Computed values

formula; space group; case; expt.; functional; result
Li₄SiO₄; R3m; -; -; HSE06; volume 8.8 Å³ per atom
ThSiO₄; I4₁/a; -; -; DD-r2SCANH with spin-orbit coupling; computed band gap 8.12 eV
TiTaO₄; I4₁md; -; -; HSE06; band gap by HSE06 2.08 eV
Ra₂BaWO₆; R-3; -; -; HSE06; computed least direct gap 4.27 eV
ordered K₀.₅Na₀.₅BeP; P2₁/m; -; -; r²SCAN; volume 21.5 Å³ per atom
NaCuS; P4/nmm; -; -; r2SCAN+rVV10; computed band gap 0.88 eV
HfOs; Pm-3m; -; formation enthalpy -93.4 kJ/mol; PBE; formation energy -0.66 eV per atom
Mn2WBr7; P2; -; -; r2SCAN+U+rVV10; net magnetic moment 0.00 μB per atom
Co₂Mn₃F₁₀; C2/m; transition: Curie; -; r2SCAN+U fit to orders; "Curie-Weiss temperature by the fit to orders -50 K; magnon bandwidth by the fit to orders 14 meV; spin-wave stiffness by the fit to orders 38 meV Å²"
Li3FeN2; Cm; -; -; r²SCAN; energy above competing phases 19 meV/atom
Cs₃AuO₃; C2/m; -; -; HSE06; "computed least direct gap 3.39 eV; density 6.27 g/cm³; energy above competing phases 37 meV/atom"
CuTaS₃; Pnma; -; -; r2SCAN+D4; "density 5.52 g/cm³; energy above competing phases 46 meV/atom"